Calculated properties

Compound	Symmetry	Method	Result
triclinic Rb2B10O14(OH)4·H2O	P-1, triclinic	DFT-r2SCAN	mean Rb Bader volume 27.1 Å^3; mean H Bader volume 1.8 Å^3; mean B Bader volume 1.4 Å^3; mean O Bader volume 16.6 Å^3
monoclinic Ti3Ni7P4	C2/m, monoclinic	DFT-r2SCAN	mean Ti Bader volume 9.5 Å^3; mean Ni Bader volume 11.0 Å^3; mean P Bader volume 14.8 Å^3